| Formula | Space group | System | Method | IP [eV] | measured |
|---|---|---|---|---|---|
| BaCa2As2 | Cmc21 | (100) surface, 9.3 Å film | WC | 2.59 | - |
| hexagonal trisodium antimonide | P63/mmc | (0001) surface plane, 14.2-Å-thick slab | HSE06 | 3.16 | Na3Sb (P63/mmc): ionisation energy 3.1 eV (film, effective photoemission threshold of photocathode) |